Computed values

[RPA@r2SCAN] MgZr [#129]: E_f = -0.01 eV atom⁻¹
[DFT (PBEsol)] MgHf₂Pt₂ [#71]: E_f = -0.77 eV atom⁻¹
[DFT (PBEsol)] Hf₃GeSn₂ [#156]: E_f = 0.03 eV atom⁻¹
[r2SCAN+D3(BJ)] RbMg₄P₂Sb [#123]: E_f = -0.69 eV atom⁻¹
[MS0] CaY₂InS [#123]: E_f = -0.98 eV atom⁻¹
[vdW-DF3-opt2] Nb₂Si [#194]: E_f = -0.34 eV atom⁻¹
[WC] La₂CuAuZn₄Ge₂ [#38] (remark: doubtful: it includes the strain energy of another functional's geometry): E_f = -0.50 eV atom⁻¹
[LAK] RuSi (ruthenium monosilicide) [#62] (remark: doubtful: it includes the strain energy of another functional's geometry): E_f = -0.53 eV atom⁻¹; vs measured: RuSi (phase not stated): formation enthalpy -84.5 kJ/mol, or -0.438 eV/atom (298 K)
[PET-OMAD-S (machine-learned potential)] Au₂Sn [#139]: E_f = -0.10 eV atom⁻¹
[WC] TaMoCN [#164]: E_f = -0.54 eV atom⁻¹
[hybrid DFT (HSE06)] MgYAu₂Hg₂ [#164]: E_f = -0.51 eV atom⁻¹
[r2SCAN+D4+SOC] Cs₃RbCu₂P₂ [#6]: E_f = -0.36 eV atom⁻¹
[DFT (PBEsol)] LuTaSe4 [C2/c]: E_f = -1.04 eV atom⁻¹
[DFT-LDA] Ti₆HfAl [#187]: E_f = -0.07 eV atom⁻¹
[MACE-MPA-0+D3(BJ) (machine-learned potential)] BaZrAs₂O₈ [#147]: E_f = -2.34 eV atom⁻¹
[DFT (PBEsol)] BaTiS₃ (barium titanium sulfide) [#99]: E_f = -1.73 eV atom⁻¹
[r2SCAN-L] TiVAl₆ [#123]: E_f = -0.38 eV atom⁻¹
[DFT (r2SCAN)] AuIn₂AsTe₂ [#119]: E_f = -0.32 eV atom⁻¹
[hybrid DFT (HSE06)] WCu₂Ni [#123]: E_f = 0.61 eV atom⁻¹
[DFT (PBEsol)] AgCd2GaS4 [I-42m]: E_f = -0.59 eV atom⁻¹
[RPA@r2SCAN] LaOsGe3 [I4mm] (remark: doubtful: it includes the strain energy of another functional's geometry): E_f = -0.48 eV atom⁻¹
[DFT (PBEsol)] Sn₂Ge₂SSe₂Te [#25]: E_f = -0.26 eV atom⁻¹
[DFT (PBEsol)] SrScAgS₃ [#63]: E_f = -1.56 eV atom⁻¹
[PET-OMat-S (machine-learned potential)] YAgGe2S4 [P2/m]: E_f = -0.72 eV atom⁻¹